| crystal | symmetry | method | remark | magnitude of the derivative of the HSE06 energy gap with respect to ln V [eV] |
|---|---|---|---|---|
| TmAl3C3 | P63/mmc | derived from HSE06 under pressure (with r2SCAN's cells and pressures) | 4f levels left out | 1.65 |